Computed values

1. gas-phase bond cleavage in LaHCl₂⁻ yielding LaCl₂ + H⁻: ωB97M-V//ωB97X-D3(BJ) (remark: not checked against measurements) D(0 K) 3.39 eV
2. RhBr₂⁺ + Br dissociation pathway of isolated RhBr₃⁺: ωB97M-V//ωB97X-D3(BJ) (remark: not checked against measurements; a ground state's spin is unsure; the ion may have a lower form) D(0 K) 1.52 eV
3. gas-phase dissociation SnH2(OMe)2⁻ → SnH2(OMe) + OCH3⁻: ωB97M-V//ωB97X-D3(BJ) (remark: not checked against measurements) D(0 K) 2.22 eV
4. IrBr(CO)₂⁻ + CO dissociation channel of gas-phase IrBr(CO)₃⁻: ωB97M-V//ωB97X-D3(BJ) (remark: not checked against measurements) D(0 K) 1.00 eV
5. gas-phase dissociation InMe2(NHtBu)⁻ → InMe2⁻ + NHtBu: ωB97M-V//ωB97X-D3(BJ) (remark: not checked against measurements) D(0 K) 2.08 eV
6. gas-phase dissociation MoCl5(NHMe)⁺ → MoCl4(NHMe) + Cl⁺: ωB97M-V//ωB97X-D3(BJ) (remark: not checked against measurements; the ion is at best metastable) D(0 K) 5.01 eV
7. RuBr₂⁺ + Br dissociation pathway of isolated RuBr₃⁺: ωB97M-V//ωB97X-D3(BJ) (remark: not checked against measurements; a ground state's spin is unsure) D(0 K) 1.88 eV
8. the gas-phase dissociation GaMe3(AsH3)⁻ → GaMe2(AsH3)⁻ + CH3: ωB97M-V//ωB97X-D3(BJ) (remark: not checked against measurements; the ion is at best metastable; a dipole-bound anion wouldn't show in this basis) D(0 K) 2.27 eV
9. gas-phase dissociation SiH(NMe2)⁻ → Si(NMe2)⁻ + H: ωB97M-V//ωB97X-D3(BJ) (remark: not checked against measurements; a ground state's spin is unsure; more diffuse functions might bind the anion more; the ion is at best metastable) D(0 K) 3.19 eV
10. gas-phase dissociation CoH(CO)4⁻ (rearranged) → CoH(CO)3⁻ + CO: ωB97M-V//ωB97X-D3(BJ) (remark: not checked against measurements; the double hybrid and the other functionals disagree) D(0 K) 0.14 eV
11. AlH(SH)⁻ formation by gas-phase elimination of atomic H from AlH₂(SH)⁻: ωB97M-V//ωB97X-D3(BJ) (remark: not checked against measurements) D(0 K) 2.35 eV
12. the gas-phase dissociation InCl2(SMe)⁺ → InCl2 + SMe⁺: ωB97M-V//ωB97X-D3(BJ) (remark: not checked against measurements) D(0 K) 2.80 eV
13. CrOF₂⁺ + F dissociation pathway of isolated CrOF₃⁺: ωB97M-V//ωB97X-D3(BJ) (remark: not checked against measurements; the double hybrid and the other functionals disagree; unsure, as CCSD(T) disagrees) D(0 K) 3.20 eV
14. gas-phase bond cleavage in Mo(O)HCl⁻ yielding Mo(O)H + Cl⁻: ωB97M-V//ωB97X-D3(BJ) (remark: not checked against measurements) D(0 K) 2.89 eV
15. C₂F₃⁺ + H dissociation pathway of isolated C₂HF₃⁺, parent molecule: trifluoroethylene: ωB97M-V//ωB97X-D3(BJ) (remark: not checked against measurements; a ground state's spin is unsure) D(0 K) 5.09 eV
16. gas-phase dissociation MoCpH⁺ → MoH + Cp⁺: ωB97M-V//ωB97X-D3(BJ) (remark: not checked against measurements) D(0 K) 5.12 eV
17. the gas-phase dissociation Ru(acac)(CO)⁻ → Ru(acac)⁻ + CO, acac: acetylacetonato: ωB97M-V//ωB97X-D3(BJ) (remark: not checked against measurements; a ground state's spin is unsure) D(0 K) 2.82 eV
18. the gas-phase dissociation MoF5(NH2)⁺ → MoF4(NH2)⁺ + F: ωB97M-V//ωB97X-D3(BJ) (remark: not checked against measurements) D(0 K) 2.30 eV
19. gas-phase dissociation triaz⁺ → CH3CHNNNCH(CH3)2⁺ + CH3, parent molecule: the neutral radical of the 1,3-diisopropyltriazenido ligand: ωB97M-V//ωB97X-D3(BJ) (remark: not checked against measurements) D(0 K) 2.65 eV
20. gas-phase bond cleavage in CrI₃⁻ yielding CrI₂ + I⁻: ωB97M-V//ωB97X-D3(BJ) (remark: not checked against measurements) D(0 K) 2.63 eV
21. gas-phase dissociation SnH3Me⁺ → SnH2Me + H⁺: ωB97M-V//ωB97X-D3(BJ) (remark: not checked against measurements) D(0 K) 7.20 eV
22. gas-phase dissociation HNEt2⁺ → CH3CHNHCH2CH3 + H⁺, parent molecule: diethylamine: ωB97M-V//ωB97X-D3(BJ) (remark: not checked against measurements) D(0 K) 9.35 eV
23. the gas-phase dissociation SiCl3(OPh)⁺ → SiCl3 + OPh⁺: ωB97M-V//ωB97X-D3(BJ) (remark: not checked against measurements) D(0 K) 4.29 eV
24. gas-phase fragmentation of the Cr(OH)⁻ anion to Cr⁻ + OH: ωB97M-V//ωB97X-D3(BJ) (remark: not checked against measurements) D(0 K) 3.84 eV